With PBEsol + a wind-force scattering model, we obtain for the migration of a substitutional Mg impurity atom into a neighboring V_Al in Al (aluminum) (space group Fm-3m) (jump distance 2.83 Å, fractional displacement (0, 0.5, 0.5)) (remark: the same calculation in r2SCAN missed its lab check; the calculated sign isn't robust) a wind effective charge–resistivity product K for current along the hop direction (negative if the atom is pushed with the electrons) of 4 uOhm cm.

Calculations on the jump of one solute Rh atom into a neighboring Ir vacancy in Ir (space group Fm-3m) (2.72 Å jump with fractional vector 0, 0.5, 0.5) with r2SCAN + a wind-force scattering model (remark: this method missed its lab check; the calculated sign isn't robust; its sign is often wrong in transition metals) yield a wind effective charge–resistivity product K for current along the hop direction (negative if the atom is pushed with the electrons) of -5 uOhm cm.